Calculated properties

1. V3Ta in contact with a-HfO2: r2SCAN (remark: a learned potential made the glass) work function of the parted electrode 3.905 eV, unrelaxed work of separation 3.721 J/m²
2. gold(111) on a lithium niobate (11−20) substrate: r²SCAN+rVV10 (remark: this method failed a lab check: a work of adhesion's change between two substrates) work of separation 0.59 J/m², work of adhesion (at most twice the metal's surface energy) 0.59 J/m², contact angle 121 degrees
3. 4H-SiC/a-Zr0.7Mg0.3O1.7 interface: r²SCAN with hybrid band edges (remark: a learned potential made the glass) hole barrier 2.272 eV
4. strontium nitride bromide (0001) on a bismuth phosphate (0001) substrate: r²SCAN+rVV10 work of separation 0.82 J/m², shortest distance across 2.65 Å, interface dipole 0.82 eV
5. Ca2AsI(10-14) on AlO2H(100): r²SCAN+rVV10 with HSE06 band edges valence offset (film less substrate) 4.28 eV, conduction offset (film less substrate) -1.47 eV
6. SiO2(amorphous)/HfO2(largely crystalline) with a layer of 50% Ge–50% Sr mixed oxide containing 3.6×10¹⁴ cations/cm²: r2SCAN (remark: a learned potential made the glass; this method failed its lab check) threshold shift -0.440 V, added thickness 1.361 Å, energy per cation from its crystalline oxide -0.656 eV
7. lithium iodide (100) on gadolinium oxide (110): r²SCAN+rVV10 with HSE06 band edges (remark: 4f levels left out) valence offset (film less substrate) 1.07 eV, conduction offset (film less substrate) 0.64 eV
8. GaAs0.375Sb0.625/GaAs0.5Sb0.5 on InP(110): HSE06+SOC electron barrier from the first layer into the second -0.066 eV, hole barrier from the first layer into the second 0.148 eV, calculated first layer's gap 0.645 eV, calculated second layer's gap 0.726 eV
9. ditungsten carbide (010) on a BaAgP(0001) substrate: r²SCAN+rVV10 shortest distance across 3.01 Å, interface dipole 3.01 eV
10. Si3Ge(112) [diamond structure (110)] on SiGe(110): HSE06 (remark: not checked against measurements) valence offset (film less substrate) -0.20 eV, conduction offset (film less substrate) -0.38 eV
11. interfacial germanium impurity on silicon lattice sites, NiSi2(110) on Si(110), areal density 0.8 × 10¹⁴ cm⁻²: r2SCAN (remark: an idealized interface; this method failed its lab check) segregation energy (from the interior of Si) -0.02 eV, segregation energy (from the interior of NiSi2) -0.45 eV, shift of the electron barrier (doped less clean) 0.00 eV
12. crystalline Os on amorphous Al2O3 with 4.5 O/nm² between them: r2SCAN (remark: a learned potential made the glass; this method failed its lab check) effective work function 5.537 eV
13. Ge7Sn/a-Si0.8Hf0.2O2 interface: r2SCAN (remark: a learned potential made the glass; this method failed its lab check) insulator density 3.265 g/cm³, insulator's optical permittivity 2.344
14. Ru(0001) on SnO2(110) (rutile structure): r²SCAN+rVV10 spacing 1.72 Å
15. boron substituted for germanium or silicon at the interface of Si0.75Ge0.25 grown on Si(001), areal density 1.69 × 10¹⁴ cm⁻²: r2SCAN (remark: the alloy is an ordered stand-in) segregation energy (from the interior of Si) -0.09 eV, segregation energy (from the interior of Si0.75Ge0.25) 0.02 eV, partition energy (inside Si0.75Ge0.25 less inside Si) -0.11 eV
16. zinc tin arsenide (110) on AlInAs2(112) [zincblende (110)], coincidence cell 2: HSE06 (remark: not checked against measurements) valence offset (film less substrate) 0.25 eV, conduction offset (film less substrate) -0.50 eV
17. 1L-MoTe2/a-Hf0.6Sc0.4O1.8 interface: dielectric-dependent PBE0 (remark: a learned potential made the glass; this method failed its lab check) calculated insulator gap 6.074 eV
18. tantalum disulfide (0001) on a zirconium diboride (10-11) substrate: r²SCAN+rVV10 work of separation 1.82 J/m², shortest distance across 1.94 Å, contact potential 2.04 eV
19. germanium/Si0.21875Ge0.65625Sn0.125 heterojunction on Ge(001): HSE06+SOC electron barrier from the first layer into the second 0.033 eV, hole barrier from the first layer into the second -0.060 eV, calculated first layer's gap 0.716 eV, calculated second layer's gap 0.688 eV
20. rubidium auride (110) on arsenic telluride (201): r²SCAN+rVV10 with HSE06 band edges valence offset (film less substrate) 0.53 eV, conduction offset (film less substrate) 0.04 eV
21. InGaAs2(112) [zincblende (110)] on copper aluminum ditelluride (110), coincidence cell 2: r²SCAN+rVV10 with dielectric-dependent hybrid r²SCAN band edges (remark: not checked against measurements) valence offset (film less substrate) 0.06 eV, conduction offset (film less substrate) -1.58 eV
22. aluminum nitride (000-1)–scandium monogermanide interface: r2SCAN interface energy 1.78 J/m²
23. PtSTe/platinum ditelluride heterobilayer: r²SCAN+rVV10 binding energy 14.81 meV/Å², spacing 3.763 Å, interface dipole -0.118 eV
24. 3C-SiC/a-Hf0.8Ti0.2O1.45N0.36 interface: r2SCAN (remark: a learned potential made the glass; this method failed its lab check) insulator density 8.243 g/cm³, insulator's optical permittivity 4.858
25. hafnium nitride (100) on a cobalt disilicide (111) substrate: r²SCAN+rVV10 work of separation 2.71 J/m², shortest distance across 2.11 Å, contact potential -3.03 eV
26. Pm-3m LaB6(111) on R-3 CaPdF6(01-12): r²SCAN+rVV10 (remark: this method failed a lab check: work of separation) work of separation 2.66 J/m²
27. tetragonal barium titanate (110) on bismuth ferrite (11-20): r²SCAN+rVV10 with HSE06 band edges valence offset (film less substrate) -0.51 eV, conduction offset (film less substrate) -0.61 eV
28. CuZn(110)/1L-PtSe2: r²SCAN+rVV10 with HSE06 band edges (remark: this method failed a lab check: a barrier's change between two contacts, against spectra) electron barrier 0.899 eV, hole barrier 0.842 eV
29. P-3m1 La2O3(0001) on F-43m GaP(111)B: r²SCAN+rVV10 with HSE06 band edges valence offset (film less substrate) -2.39 eV, conduction offset (film less substrate) 0.67 eV
30. I-42d ZnGeAs2(100) on P-4m2 AlGaAs2(001) [zincblende (100)], fit 3: r²SCAN+rVV10 with dielectric-dependent hybrid r²SCAN band edges (remark: not checked against measurements) valence offset (film less substrate) 0.45 eV, conduction offset (film less substrate) -0.43 eV
31. InGaSb2(100) [zincblende (110)] on a rubidium oxide (100) substrate: r²SCAN+rVV10 work of separation 0.32 J/m², shortest distance across 3.67 Å, interface dipole 2.73 eV
32. selenium(10-10) on an indium phosphide (111)B substrate: r²SCAN+rVV10 work of separation 0.77 J/m², shortest distance across 2.26 Å, interface dipole -0.04 eV